RbNaMn2O4 in Pmn21; r2SCAN+U+rVV10; average volume per atom: 12.5 A^3/atom
K3CuO4 in Immm; DFT (r2SCAN); average volume per atom: 17.1 A^3/atom
Ba2TiReO6 in Fm-3m; DFT (r2SCAN); average volume per atom: 13.0 A^3/atom
W2HgAs in P4/nmm; r2SCAN+rVV10; average volume per atom: 18.9 A^3/atom
Rb2Ag(CN)2 in P-1; DFT (r2SCAN); average volume per atom: 32.4 A^3/atom
PaO2F in P-3m1; r2SCAN+rVV10; average volume per atom: 14.1 A^3/atom
LiNi2F6 in C2; r2SCAN+U; average volume per atom: 10.8 A^3/atom
MgNi4O5 in R-3m; r2SCAN+U; average volume per atom: 9.2 A^3/atom